[ωB97M-V//r2SCAN+rVV10] amorphous Si3N4 with F and NH surface densities of 4.3 and 4.3 nm⁻², respectively, reaction HfCp(NMe2)3 → Hf(C5H5)(NMe2)2* + NMe2* (opening one of the surface's Si-N bonds; HfCp(NMe2)3 = (cyclopentadienyl)tris(dimethylamido)hafnium), supercell area of 1.16 nm² (remark: not checked against measurements; its edge-sharing tetrahedra may be unusually reactive; one patch of a glass that a learned potential made; the slab has a lower form): reaction energy (from the separated reactants to the adsorbed products) = -1.27 eV
[r2SCAN+rVV10//rev-vdW-DF2] CH3C(O)NCH2* → CH3C(O)NCH* + H* on Ru(0001) (remark: not checked against measurements): reaction energy (each species adsorbed separately) = -0.09 eV
[r2SCAN+rVV10] bare WC(0001), ending in W, reaction Ru(EtCp)2 → C14H17Ru* + H* (by C-H scission; Ru(EtCp)2 = bis(ethylcyclopentadienyl)ruthenium) at a full inhibitor layer of aniline (bound by aniline → C6H6N* + ½ H2; 3.4 per nm²), supercell area of 0.88 nm² (remark: not checked against measurements; other bonds change too): reaction energy (from the separated reactants to the adsorbed products) = -0.15 eV
[optB88-vdW//rev-vdW-DF2] cleavage of hydrogen from surface-bound AlH(CH3)2Cl, with Al(CH3)2Cl and H both staying adsorbed, on θ-CuAl2(001) terminated by aluminum (remark: this method puts whole depositions too far uphill; an adsorbate has partly split): reaction energy (each species adsorbed separately) = 0.19 eV
[optB88-vdW//rev-vdW-DF2] CH2C(CH)CH2(ads) → CH2CCH2(ads) + CH(ads) on Si-terminated t-WSi2(112) (remark: not checked against measurements; the surface itself rearranges): reaction energy (each species adsorbed separately) = 0.15 eV
[optB88-vdW//rev-vdW-DF2] the reaction Al(N(CH3)2)2(acac)* → Al(N(CH3)2)2* + acac* on Al/Rh-terminated RhAl(110), acac: acetylacetonate (remark: this method puts whole depositions too far uphill): reaction energy (each species adsorbed separately) = 0.41 eV
[optB88-vdW//rev-vdW-DF2] Ti(NH)I4 + H → Ti(NH)I3 + HI reaction with all species adsorbed on N/Ti-terminated TiN(100) (remark: this method puts whole depositions too far uphill): reaction energy (each species adsorbed separately) = 0.24 eV
[r2SCAN+rVV10//rev-vdW-DF2] BH3* → BH2* + H* on Co(0001) (remark: not checked against measurements): reaction energy (each species adsorbed separately) = 0.15 eV
[optB88-vdW//r2SCAN+rVV10] bare W(110) slab, reaction HfCl4 → HfCl3* + Cl*, supercell area of 1.13 nm² (remark: not checked against measurements; other bonds change too): reaction energy (from the separated reactants to the adsorbed products) = -2.48 eV
[optB88-vdW//rev-vdW-DF2] the reaction Al(CH3CH(CH2)CH3)3* + Ti(N(CH3)2)2Cl2* → Al(CH3CH(CH2)CH3)3Cl* + Ti(N(CH3)2)2Cl* on Al-terminated Al3Ti(110) (remark: this method puts whole depositions too far uphill): reaction energy (each species adsorbed separately) = -0.05 eV
[HSE06-D3(BJ)//r2SCAN+rVV10] H/Ge(110) surface, H-covered everywhere but the reaction site, reaction GaCl3(g) → GaCl2* + Cl* (dissociative adsorption) at two bonded surface atoms (bare Ge and bare Ge), surface supercell of 1.36 nm² (remark: not checked against measurements): reaction energy (from the separated reactants to the product) = -2.27 eV
[rev-vdW-DF2//r2SCAN+rVV10] amorphous HfO2 surface bearing 6.7 OH groups per nm², reaction O-H* + MoOF4 → O-MoF4(OH)*, supercell area of 1.19 nm² (remark: not checked against measurements; one patch of a glass that a learned potential made; other bonds change too): reaction energy (from the separated reactants to the adsorbed products) = -0.92 eV
[optB88-vdW//rev-vdW-DF2] dissociation of adsorbed CHNH2 into adsorbed CHNH and adsorbed H on the Ru/Si-terminated (110) surface of CsCl-type RuSi (remark: not checked against measurements): reaction energy (each species adsorbed separately) = 0.15 eV
[rev-vdW-DF2] the reaction Al(CH3)I2* → AlI2* + CH3* on Mo(111) (remark: this method puts whole depositions too far uphill): reaction energy (each species adsorbed separately) = 0.03 eV
[rev-vdW-DF2 on r2SCAN+rVV10 geometries] amorphous SiO2 of ordinary density, built by bond switching, reaction Si-O + NH3 → Si-NH2 + H-O of one molecule with one Si-O bond, mean over 3 typical bonds (remark: the same calculation in r2SCAN+rVV10 missed its lab check on reaction energies; the glass is a bond-switching model; at some sites the attacked bond doesn't fully break): reaction energy (from the free gas and the empty glass, negative if favourable) = 1.19 eV
[HSE06-D3(BJ)//r2SCAN+rVV10] amorphous Al2O3 with 7.2 OH per nm², reaction FC6H4NH2 → C6H5FN* + H* (by N-H scission), 1.11 nm² cell (remark: not checked against measurements; one patch of a glass that a learned potential made; the slab has a lower form): reaction energy (from the separated reactants to the adsorbed products) = -0.46 eV